DFT results

Formula & Symmetry & Case & Theory & Relative weight of the Wigner coherence term in κ_lat at 300 K (BTE with an ML interatomic potential) [%] & Four-phonon scattering fraction for heat-carrying phonons at 300 K (BTE, MLIP) [%] & Thermal-conductivity-weighted median phonon mean free path at 300 K from the BTE with a machine-learning interatomic potential [nm] & MLIP lattice thermal conductivity in the a direction at 300 K from the phonon BTE [W m-1 K-1] & b-axis lattice thermal conductivity at 300 K (machine-learned interatomic potential, phonon BTE) [W m-1 K-1] & κL along c at 300 K (MLIP-BTE) [W m-1 K-1] \\
\hline
BiNiO3 & P21/c & temperature: 300 & Boltzmann equation in PET-OMat, on a structure that the potential relaxed and DFT didn't & 60.73 & 17.4 & 5.0 & 0.75 & 0.80 & 0.74 \\
Ca2ScInS4 & Cmmm & temperature: 300 & Boltzmann equation in PET-MAD, on a structure that the potential relaxed and DFT didn't & 10.20 & 14.1 & 6.0 & 3.04 & 3.00 & 4.25 \\
CuBeO2 & P42/mmc & temperature: 300 & Boltzmann equation in PET-OMat, on a structure that the potential relaxed and DFT didn't & 1.00 & 4.0 & 78.5 & 66.07 & 66.07 & 42.41 \\
TiPtSi & F4̄3m & temperature: 300 & Boltzmann equation in PET-MAD, on a structure that the potential relaxed and DFT didn't & 0.65 & 3.5 & 186.4 & 36.96 & 36.96 & 36.96 \\